Computed values

Formula	Space group	System	Functional	Result
Ti6CoSe2	P-62m	-	DFT-r2SCAN	phonon-limited in-plane resistivity ρab at 300 K 171.3 micro-ohm cm; phonon contribution to the c-axis resistivity at 300 K 22.55 micro-ohm cm; total EPC strength λ 0.359; electron MFP at 300 K 3.778 nm
SrCuRuGe2	I-4m2	-	DFT-HSE06	compression modulus 63 GPa
IrCuAl2	P-6m2	on the lattice of NiCuAl2	DFT-r2SCAN	calculated Eg 0.00 eV
PdAg3N	Pm-3m	-	DFT-HSE06	calculated Eg 0.00 eV
NbC	P-6m2	-	DFT-HSE06	lowest zone-center optical phonon frequency (negative if imaginary) 484.8 cm^-1
MgZn2SSe2	Cmc2_1	-	DFT-r2SCAN	hole effective mass (harmonic mean over directions) 0.467 m_e; max. Γ phonon freq. (computed cell) 340.5 cm^-1
Ti2V3Pd	R-3m	-	HSE12	calculated Eg 0.00 eV
Mg6S5Se	P-3m1	-	DFT-PBEsol	elastic Debye temperature θD 529.3 K
ScNi5	F-43m	+1.6% biaxial strain in the (111) plane	DFT-PBEsol	near-Fermi-level density of states (DOS, window half-width ≈ 0.2 eV) 1.481 states/eV per atom; energy relative to the unstrained structure 6.336 meV/atom; average in-plane stress (tensile positive) 5.062 GPa
Cu2HfP2	P-3m1	at 4 GPa	DFT-HSE06	V/N 15.0 Å^3/atom
CsRbSrS2O8	R3m	-	DFT-PBEsol	V/N 15.7 Å^3/atom
Co3CuAl2	P4mm	+1.5% equibiaxial strain in (001)	OFR2	V/N 11.5 Å^3/atom